{"compound": "Na3BiPu2Se6", "space_group": "C2/m", "method": "r2SCAN+rVV10", "mean Bader basin volume V_Bader of Na [Å³]": 9.7, "mean Bader basin volume V_Bader of Bi [Å³]": 23.3, "mean Bader basin volume V_Bader of Pu [Å³]": 21.6, "mean Bader basin volume V_Bader of Se [Å³]": 36.9}
{"compound": "BaMg3Zn", "space_group": "P63/mmc", "method": "r2SCAN", "mean Bader basin volume V_Bader of Ba [Å³]": 32.3, "mean Bader basin volume V_Bader of Mg [Å³]": 21.3, "mean Bader basin volume V_Bader of Zn [Å³]": 42.9}
{"compound": "C7H6ClNO", "space_group": "P21/c", "method": "r2SCAN+rVV10", "mean Bader basin volume V_Bader of C [Å³]": 10.2, "mean Bader basin volume V_Bader of H [Å³]": 5.6, "mean Bader basin volume V_Bader of O [Å³]": 16.1, "mean Bader basin volume V_Bader of N [Å³]": 12.1, "mean Bader basin volume V_Bader of Cl [Å³]": 29.2}
{"compound": "Pu", "space_group": "P63/mmc", "method": "r2SCAN", "mean Bader basin volume V_Bader of Pu [Å³]": 25.4}
{"compound": "HgIn2Ga2Cl6", "space_group": "P-1", "method": "r2SCAN+rVV10", "mean Bader basin volume V_Bader of Hg [Å³]": 35.8, "mean Bader basin volume V_Bader of In [Å³]": 28.4, "mean Bader basin volume V_Bader of Ga [Å³]": 15.3, "mean Bader basin volume V_Bader of Cl [Å³]": 30.9}
{"compound": "beta-BaCu4S3", "method": "r2SCAN", "mean Bader basin volume V_Bader of Ba [Å³]": 25.4, "mean Bader basin volume V_Bader of Cu [Å³]": 12.4, "mean Bader basin volume V_Bader of S [Å³]": 22.9}
{"compound": "Sr3Rh4Sb4", "space_group": "Immm", "method": "r2SCAN", "mean Bader basin volume V_Bader of Sr [Å³]": 19.1, "mean Bader basin volume V_Bader of Rh [Å³]": 24.5, "mean Bader basin volume V_Bader of Sb [Å³]": 28.2}
{"compound": "CsKFe2S4", "space_group": "C2", "method": "r2SCAN+rVV10", "mean Bader basin volume V_Bader of Cs [Å³]": 35.6, "mean Bader basin volume V_Bader of K [Å³]": 23.3, "mean Bader basin volume V_Bader of Fe [Å³]": 11.5, "mean Bader basin volume V_Bader of S [Å³]": 33.0}
{"compound": "La2Ag3", "space_group": "Cmcm", "method": "r2SCAN", "mean Bader basin volume V_Bader of La [Å³]": 25.8, "mean Bader basin volume V_Bader of Ag [Å³]": 26.8}
{"compound": "Ba2MgSi2O7", "space_group": "P-421m", "method": "r2SCAN", "mean Bader basin volume V_Bader of Ba [Å³]": 24.3, "mean Bader basin volume V_Bader of Mg [Å³]": 5.3, "mean Bader basin volume V_Bader of Si [Å³]": 2.9, "mean Bader basin volume V_Bader of O [Å³]": 17.5}
{"compound": "ScGeNbO6", "space_group": "P42nm", "method": "r2SCAN", "mean Bader basin volume V_Bader of Sc [Å³]": 8.3, "mean Bader basin volume V_Bader of Ge [Å³]": 6.1, "mean Bader basin volume V_Bader of Nb [Å³]": 9.0, "mean Bader basin volume V_Bader of O [Å³]": 12.6}
{"compound": "Fe3Pd12Au", "space_group": "P4/mmm", "method": "r2SCAN", "mean Bader basin volume V_Bader of Fe [Å³]": 10.7, "mean Bader basin volume V_Bader of Pd [Å³]": 15.4, "mean Bader basin volume V_Bader of Au [Å³]": 17.4}